Calculated properties

GaCdAg6 (P4/mmm, tetragonal) | LDA (VWN) | density of states within about 0.2 eV of the Fermi energy 0.322 states/eV per atom
ZrSi4C5 (R3m, rhombohedral) | MACE-MPA-0 (machine-learned potential) | average volume per atom 11.7 Å^3/atom
C3H9ClGe (P21/m, monoclinic), at 4 GPa | r²SCAN+D3(BJ) | calculated smallest direct gap 6.060 eV
As4SO7 (P-1), at 1.5 GPa | HSE06+D3(BJ) | calculated smallest direct gap 4.069 eV
AgCaAs (P-6m2, hexagonal) | DFT (LDA) | density of states within about 0.2 eV of the Fermi energy 0.281 states/eV per atom | ⟨v_F⟩ 4.282 10⁵ m/s | E − E(P63mc) 78.18 meV/atom
URe2 (P63/mmc), +3% uniaxial strain along [0001] | DFT (r2SCAN) | mean transverse normal strain -1.107 %
ordered Hf0.5Zr1.5MoSi2 (Amm2, orthorhombic) | DFT (r2SCAN) | cell parameter a 3.786 Å | cell length b 9.479 Å | cell parameter along the c axis 9.468 Å | density ρ 7.394 g/cm³ | average nearest-neighbour interatomic distance 2.556 Å | minimum first-shell distance around Si 2.406 Å
ScTiBr6 (R-3, rhombohedral) | DFT-PBEsol (remark: without LO-TO splitting) | highest-frequency Γ mode without LO–TO splitting 256 cm-1
W3TaSSe7 (P3m1, trigonal) | DFT (LDA) (remark: doubtful: it includes the strain energy of another functional's geometry) | enthalpy of formation -0.65 eV/atom
Ag2PbGeO4 (P-6m2), on the lattice of Ag2PbSnO4 | DFT (r2SCAN) | calculated smallest direct gap 1.269 eV
TiPt2Al (P4/mmm), -3% biaxial strain in the (001) plane, other dimensions held | hybrid DFT (HSE06) | lowest zone-centre optic mode frequency (negative when imaginary) 88.43 cm-1
AuCuO (P21/m) | DFT (r2SCAN) | calculated E_gap 0.35 eV